| Compound | System | Method | Remark | ⁹¹Zr dipolar hyperfine term T (A∥ = a_iso + 2T) [MHz] |
|---|---|---|---|---|
| baddeleyite (ZrO2) | defect pair of Si substituting for Zr and Si substituting for Zr, charge -1, spin 1/2, about C1 symmetry, nucleus: Zr with 7 O at 2.07 to 2.26 Å, 3.37 Å from the atom with the most spin | HSE06 | hardly checked against measurements for such a metal; this charge is never the stable one; the orbital term is left out, and may be large; the isotropic part lacks core polarization | -4.89 |